Calculated properties

r²SCAN+rVV10 run on F-covered Si(110) with one adatom bound to each topmost Si, etch step (*Si)(*SiF)2SiF + HF(g) → (*SiF)2SiF2 + *SiH (HF breaking the Si-Si back bond), simulation cell of 1.25 nm² finished: Si-F distance at the transition state (a bond that the reaction forms) = 1.87 Å, Si-H distance at the transition state (a bond that the reaction forms) = 2.32 Å, scissile F–H bond length in the transition structure = 0.98 Å, TS bond distance of the Si–Si bond cleaved in the reaction = 3.10 Å, lower limit of the transition-state imaginary vibrational frequency = 292 cm⁻¹
r²SCAN+rVV10 run on β-Si3N4(0001) with 6.0 NH2 and 6.0 NH per nm², etch step (*N)2(*NH)Si(CH3) + HF(g) → (*N)2SiF(CH3)···*NH2 (HF adding across the Si-N back bond (to *NH)), 1.50 nm² cell finished: Si-F distance at the transition state (a bond that the reaction forms) = 2.24 Å, N-H distance at the transition state (a bond that the reaction forms) = 1.03 Å, scissile F–H bond length in the transition structure = 1.75 Å, lower limit of the transition-state imaginary vibrational frequency = 213 cm⁻¹
r²SCAN+rVV10 run on α-cristobalite SiO2(101) with 4.9 single silanols per nm², etch step (*O)2SiF2 + CH3F(g) → (*O)SiF3 + *OCH3 (CH3F breaking the Si-O back bond; once the site has reacted with 1 HF), 1.63 nm² cell finished: Si-F distance at the transition state (a bond that the reaction forms) = 1.66 Å, O-C distance at the transition state (a bond that the reaction forms) = 2.25 Å, scissile F–C bond length in the transition structure = 2.09 Å, scissile Si–O bond length in the transition structure = 1.78 Å, lower limit of the transition-state imaginary vibrational frequency = 435 cm⁻¹
r²SCAN+rVV10 run on Si₀.₅Ge₀.₅(100)-(2×1) with its dimer atoms each bearing one H, etch step (*Ge)(*GeH)(*Si)SiH + HF(g) → (*Ge)(*GeH)(*Si)SiF + H2(g) (HF replacing H), initial first coordination shell of one Si: H, Si, Ge and Ge at 1.49, 2.36, 2.40 and 2.45 Å respectively, in-plane cell area 1.22 nm² (remark: one random arrangement of the alloy) finished: Si-F separation at the saddle point (bond formed in the reaction) = 2.02 Å, H-H distance at the transition state (a bond that the reaction forms) = 0.94 Å, r(F-H) at the TS, bond broken = 1.26 Å, r(Si-H) at the TS, bond broken = 1.71 Å, lower limit of the imaginary vibrational frequency at the transition state = 993 cm⁻¹